{"compound": "amorphous HfO₂ surface with an OH density of 6.7 nm⁻²", "system": "reaction O-H* + Hf(MeCp)2Me(OMe) → O-Hf(MeCp)2(OMe)* + CH4 (Hf(MeCp)2Me(OMe) = methoxo(methyl)bis(methylcyclopentadienyl)hafnium) at a full inhibitor layer of (dimethylamino)trimethylsilane (bound by SiMe3(NMe2) + H* → SiC3H9* + C2H7N; 2.5 per nm²), 1.19 nm² cell", "method": "rev-vdW-DF2//r2SCAN+rVV10", "remark": "not checked against measurements; a spectator ligand has slipped on or left its metal; one patch of a glass that a learned potential made", "transition-state energy (relative to the separated reactants) [eV]": 1.95, "activation barrier (from the adsorbed state) [eV]": 2.62, "shift of the transition-state energy by the inhibitor (inhibited less uninhibited surface, each at its best site) [eV]": 2.35}
{"compound": "bare Ru(0001)", "system": "reaction Hf(NMe2)4 → Hf(NMe2)3* + NMe2* (Hf(NMe2)4 = tetrakis(dimethylamido)hafnium) at a full inhibitor layer of acetic acid (bound by AcOH → C2H3O2* + ½ H2; 7.6 per nm²), less one molecule per cell,, 1.57 nm² cell", "method": "rev-vdW-DF2//r2SCAN+rVV10", "remark": "not checked against measurements; a surface atom is drawn up, over an unknown barrier; from a constrained structure, not a true saddle", "transition-state energy (relative to the separated reactants) [eV]": 4.79, "activation barrier (from the adsorbed state) [eV]": 5.30, "shift of the transition-state energy by the inhibitor (inhibited less uninhibited surface, each at its best site) [eV]": 7.35}
{"compound": "clean TiN(100) surface", "system": "reaction RuCp2 → C10H9Ru* + H* (by C-H scission, on the surface's metal atoms; RuCp2 = bis(cyclopentadienyl)ruthenium) at a full inhibitor layer of butanethiol (bound by BuSH → C4H9S* + ½ H2; 5.6 per nm²), less one molecule per cell,, 1.78 nm² cell", "method": "r2SCAN+rVV10", "remark": "not checked against measurements; from a constrained structure, not a true saddle; the reference layer relaxed to a lower form", "transition-state energy (relative to the separated reactants) [eV]": 3.59, "activation barrier (from the adsorbed state) [eV]": 4.13, "shift of the transition-state energy by the inhibitor (inhibited less uninhibited surface, each at its best site) [eV]": 2.85}
{"compound": "amorphous Si₃N₄ surface with 4.3 NH₂ nm⁻² and 4.3 NH nm⁻²", "system": "reaction MoF6 → MoF5* + F* at a full inhibitor layer of acetic acid (bound by AcOH + NH2* → C2H3O2* + NH3; 4.3 per nm²), less one molecule per cell,, 1.16 nm² cell", "method": "rev-vdW-DF2//r2SCAN+rVV10", "remark": "not checked against measurements; its edge-sharing tetrahedra may be unusually reactive; one patch of a glass that a learned potential made; the slab has a lower form", "transition-state energy (relative to the separated reactants) [eV]": -0.05, "activation barrier (from the adsorbed state) [eV]": 0.48, "shift of the transition-state energy by the inhibitor (inhibited less uninhibited surface, each at its best site) [eV]": 0.40, "reaction energy (from the separated reactants to the adsorbed products) [eV]": -0.95}
{"compound": "clean (111) facet of Cu", "system": "reaction Ru(EtCp)2 → C14H17Ru* + H* (by C-H scission; Ru(EtCp)2 = bis(ethylcyclopentadienyl)ruthenium) at a full inhibitor layer of HCOOH (bound by HCOOH → CHO2* + ½ H2; 6.7 per nm²), less one molecule per cell,, 1.48 nm² cell", "method": "rev-vdW-DF2//r2SCAN+rVV10", "remark": "not checked against measurements; an unconfirmed saddle", "transition-state energy (relative to the separated reactants) [eV]": 1.09, "activation barrier (from the adsorbed state) [eV]": 1.93, "shift of the transition-state energy by the inhibitor (inhibited less uninhibited surface, each at its best site) [eV]": 0.75}
{"compound": "hydrogenated amorphous silicon carbonitride (SiCN:H) with 21% H (modelled as Si46N32C26H28)", "system": "reaction Si-C + HF → Si-F + H-C of one molecule with one Si-C bond, mean over 3 typical bonds", "method": "r2SCAN on r2SCAN+rVV10 geometries", "remark": "barely checked against measurements; the glass is a bond-switching model; this glass's gap and easiest reactions may be those of defects; probably about 0.2 eV too low, to judge by coupled cluster on molecules; many such bonds gave no path", "transition-state energy (relative to the free gas and the empty glass) [eV]": 1.15, "activation barrier (from the molecule's lowest state beside the bond) [eV]": 1.16}
{"compound": "amorphous Ta₂O₅ (4.7 OH per nm²) with Ru(EtCp)2 chemisorbed at a surface O-H site as O-Ru(EtCp)* after loss of one ethylcyclopentadiene molecule", "system": "reaction Ru(EtCp)* + H2 → RuH(EtCp)* + H* (with that H on an atom that held the fragment), 1.27 nm² cell", "method": "rev-vdW-DF2//r2SCAN+rVV10", "remark": "not checked against measurements; one patch of a glass that a learned potential made; the slab has a lower form", "transition-state energy (relative to the separated reactants) [eV]": 0.82, "reaction energy (from the separated reactants to the adsorbed products) [eV]": 0.27}
{"compound": "amorphous TiO2 with 4.1 OH per nm²", "system": "reaction O-H* + Hf(NMe2)4 → O-Hf(NMe2)3* + HNMe2 (Hf(NMe2)4 = tetrakis(dimethylamido)hafnium) at a full inhibitor layer of 3-hexyne (bound by hexyne + H* → C6H11*; 2.7 per nm²), less one molecule per cell,, 1.46 nm² cell", "method": "rev-vdW-DF2//r2SCAN+rVV10", "remark": "not checked against measurements; one patch of a glass that a learned potential made; the top may be a constrained point on the way into the layer", "transition-state energy (relative to the separated reactants) [eV]": -0.25, "shift of the transition-state energy by the inhibitor (inhibited less uninhibited surface, each at its best site) [eV]": 1.51}
{"compound": "amorphous Al₂O₃ surface with an OH density of 7.2 nm⁻²", "system": "reaction Mo(CO)6 → Mo(CO)5* + CO at a full inhibitor layer of ethanol (bound by EtOH + OH* → C2H5O* + H2O; 5.4 per nm²), less one molecule per cell,, 1.11 nm² cell", "method": "HSE06-D3(BJ)//r2SCAN+rVV10", "remark": "not checked against measurements; an unconfirmed saddle; one patch of a glass that a learned potential made; the slab has a lower form", "transition-state energy (relative to the separated reactants) [eV]": 2.60, "activation barrier (from the adsorbed state) [eV]": 3.40}
{"compound": "clean (110) facet of W", "system": "reaction HfI4 → HfI4* (between the inhibitors) at a full inhibitor layer of pyridine (bound by pyridine → C5H4N* + ½ H2; 4.7 per nm²), less one molecule per cell,, 1.48 nm² cell", "method": "optB88-vdW//r2SCAN+rVV10", "remark": "not checked against measurements; the inhibitors move aside, over an unknown barrier; the top may be a constrained point on the way into the layer", "transition-state energy (relative to the separated reactants) [eV]": -0.77, "activation barrier (from the adsorbed state) [eV]": 0.25}
{"compound": "amorphous SiO₂ surface with an OH density of 4.1 nm⁻²", "system": "reaction O-H* + HfCl4 → O-HfCl3* + HCl at a full inhibitor layer of butyltrihydroxysilane (bound by Si(nBu)(OH)3 + H* → SiC4H11O2* + H2O; 2.8 per nm²), 1.45 nm² cell", "method": "HSE06-D3(BJ)//r2SCAN+rVV10", "remark": "not checked against measurements; one patch of a glass that a learned potential made; the slab has a lower form", "transition-state energy (relative to the separated reactants) [eV]": -0.41, "activation barrier (from the adsorbed state) [eV]": 1.19, "shift of the transition-state energy by the inhibitor (inhibited less uninhibited surface, each at its best site) [eV]": 0.32, "reaction energy (from the separated reactants to the adsorbed products) [eV]": -0.55, "reaction energy (from the separated reactants to the separated products) [eV]": -0.34}
{"compound": "bare Mo(110)", "system": "reaction [C4H10O3P]* + Mo(CO)6 → [C4H10O3P]Mo(CO)5* + CO at a full inhibitor layer of butylphosphonic acid (bound by BuPO3H2 → PC4H10O3* + ½ H2; 5.9 per nm²), less one molecule per cell,, 1.54 nm² cell", "method": "r2SCAN+rVV10", "remark": "not checked against measurements; from a constrained structure, not a true saddle; the reference layer relaxed to a lower form", "transition-state energy (relative to the separated reactants) [eV]": 5.09, "activation barrier (from the adsorbed state) [eV]": 5.53}